[r2SCAN on HSE06 geometries] wurtzite AlN (space group P63mc), Si on Al's site next to interstitial N, charge +1, spin 1/2, about Cs symmetry, nucleus: Al with 4 N at 1.87 to 1.88 Å, 3.7 Å from the atom with the most spin, mean of 2 alike (remark: the isotropic part lacks core polarization): isotropic ²⁷Al hyperfine coupling a = 4.19 MHz, axial ²⁷Al hyperfine coupling b (A∥ = a + 2b) = 0.58 MHz